Calculated properties

compound; case; method; remark; E_vac − E_VBM [eV]
WMoSe3Te; atomically thin sheet, uniaxial strain εyy = -0.75%, y in-plane and ⊥ shortest lattice vector; GGA-PBEsol; doubtful; 5.31
WMoTe4; atomically thin sheet, in-plane strain: +0.8%, biaxial; DFT-LDA; -; 5.08
GaSbSe2Te; sheet, +1.5% biaxial strain in its plane; DFT-LDA; doubtful; 5.46
TiZr2S4Se2; sheet; WC; -; 5.82
WTe2; sheet, -0.8% biaxial strain in its plane; PBE0@PBE; -; 5.21
SnGeBi4Te8; atomically thin sheet, in-plane strain: +3.6%, biaxial; r2SCAN meta-GGA; -; 5.38
SnGeO2; atomically thin sheet, uniaxial Δa/a0 = +2.4%, with a the shortest lattice vector; HSEsol; -; 6.11
SnPtS3Se; atomically thin sheet; DFT-LDA; doubtful; 6.28
Hf3ZrSe8; atomically thin sheet; PBE0@PBE; -; 6.40
GeSb2S4; atomically thin sheet; DFT-LDA; doubtful; 6.05
TlBr; atomically thin sheet, in-plane strain: +0.8%, biaxial; HSE06@PBE; -; 6.14
InSe; sheet; r2SCAN meta-GGA; -; 5.66
GeSb2Te4; atomically thin sheet; MS2; doubtful; 4.59
In2Ga4Se3S3; atomically thin sheet; HSE06@PBE; doubtful; 6.48
Sb2Se2Te; atomically thin sheet, in-plane strain: -1.5%, biaxial; r2SCAN meta-GGA; -; 5.55
SnCdSe2; atomically thin sheet, uniaxial Δa/a0 = +0.75%, with a the shortest lattice vector; HSE06@PBE; doubtful; 5.86